an uncharged 180° domain wall in an NbOI2-type monolayer of NbOClI (Cl above, I below), started between two pairs of chains, two walls per 2 cells | GGA-PBEsol (remark: not checked against measurements; the wall may be at a saddle, and functionals differ widely) | wall line energy γDW (negative values indicate a preference for stripes) -0.04 meV/Å | ratio of the peak polar displacement between domain walls to that of the monodomain layer 0.99
uncharged 180° domain wall in an NbOI2-type monolayer of NbOClBr (Cl and Br on alternate bridges, with the metals paired across Cl), started between two pairs of chains, two walls per 4 cells | r2SCAN+rVV10 (remark: not checked against measurements; the wall may be at a saddle, and functionals differ widely) | wall line energy γDW (negative values indicate a preference for stripes) 0.18 meV/Å | wDW from the steepest inter-row gradient 4.0 Å | ratio of the peak polar displacement between domain walls to that of the monodomain layer 1
uncharged 180° domain wall in an NbOI2-type monolayer of NbOFCl (F above, Cl below), started within a pair of chains, two walls per 4 cells | GGA-PBEsol (remark: not checked against measurements; the wall may be at a saddle, and functionals differ widely) | wall line energy γDW (negative values indicate a preference for stripes) -0.66 meV/Å | wDW from the steepest inter-row gradient 2.7 Å | ratio of the peak polar displacement between domain walls to that of the monodomain layer 1.03